First-principles data

## Ge(100)-(2×1), with one OH and one H on each dimer, and every OH on the same side of the row, band of the symmetric C-H stretch of CH3 bonded to N (mixed with the C-H stretch of CH2 bonded to C and N; 3 modes per cell) at the reacting site after the step O-H* + Hf(NEtMe)4 → O-Hf(NEtMe)3* + HNEtMe, 1.3 nm² cell
r2SCAN+rVV10 results
remark: not checked against measurements; this method's intensities are noisy on Si and Ge, and weak ones by twofold or more; the product may have lower forms
integrated IR absorption intensity per cell, polarised along the surface normal: 130 km/mol

## thermal atomic layer deposition of ruthenium on Ru(0001) with (ethylbenzene)(1,3-butadiene)ruthenium (EBBDRu) followed by NH3 and then H2, doses: 10 Pa for 2 s then 100 Pa for 10 s then 100 Pa for 10 s, with 5 s purges, PhEt: ethylbenzene
a mean-field microkinetic model on optB88-vdW//rev-vdW-DF2 (worse than guessing on published processes) results
remark: this model missed its lab check; the precursor already loosens a ligand as it lands; the model has no sink for the precursor's carbon, so any that stays limits growth; no growth of Ru, with solid C favoured; that may be false, as this functional puts deposition too far uphill; not yet steady
net GPC (Ru, 100 °C): 0.0094 atoms/nm²

## amorphous In-Ga-Zn oxide (In:Ga:Zn = 1:1:2), Zn atom (bonded to 4 O; 2.82 Å from the defect) at interstitial H (charge -1; as a hydroxyl; nearest metals In at 2.5 Å, In at 2.6 Å, In at 2.8 Å, Zn at 2.8 Å and Ga at 3.0 Å)
r2SCAN meta-GGA results
remark: such values missed their lab check; a learned potential made the glass; metals trap two of the electrons, and in HSE06 such forms are almost never as stable as charge +1; includes a lasting rearrangement of the glass; the sign means little, as η is near 1
⁶⁷Zn quadrupole coupling constant (C_Q): 14.7 MHz
ηQ: 0.93

## the reaction H2* → 2 H* on Mo(110) precovered with 7.1 F per nm², 1.12 nm² cell
RPBE//rev-vdW-DF2 results
remark: the layer rearranges into a higher form than its reference, and a lower one may exist; the saddle has no imaginary mode on a rigid slab; the saddle is mainly another motion than the bond's breaking; the reactant is unbound in this method, so this means little
activation barrier relative to the adsorbed reactant: 0.17 eV

## Cl-terminated Si(001)-(2×1) under −1.5% in-plane strain, reaction SiH4(g) + Cl* → H* + SiH3Cl(g) (exchange with a surface group; the two bonds swap partners) at a surface Si atom, surface supercell of 2.29 nm²
RPBE//r2SCAN+rVV10 results
remark: not checked against measurements; includes a rearrangement after desorption
overall energy barrier including desorption (largest rise from any state to a later one): 2.19 eV

## polar orthorhombic Hf0.5Zr0.5O2 (space group 29) with cation-site Cr at 18.8% and compensating O vacancies on 4.69% of the O sublattice, fully relaxed Hf13Zr13Cr6O61 supercell, one special quasi-random structure
DFT-LDA results
tr(ε^S)/3 (static, relative): 23.3
ε11^S (static, a = long axis): 20.5
b-axis static k value at fixed strain: 24.1
static dielectric constant along the polar c axis at fixed strain: 25.3

## the bcc Mo(110) / about 20 Å of melt-quenched TaN / bcc Mo(110) junction, the lowest in energy of 3 small samples, listed from the bottom up, close-packed rows parallel
r2SCAN meta-GGA results
remark: a learned potential made the glass
Bader charge of interlayer N, averaged over atoms: -1.68 e
Bader charge of interlayer Ta, averaged over atoms: 1.60 e

## CH3F* on Si-terminated TiSi2(021) (C49 phase, cell with a < c < b)
r2SCAN+rVV10//rev-vdW-DF2 results
remark: the same calculation in rev-vdW-DF2 missed its lab check
Ead (negative = bound): -0.20 eV
formation energy referenced to gas-phase CH4, HF and H2: 1.00 eV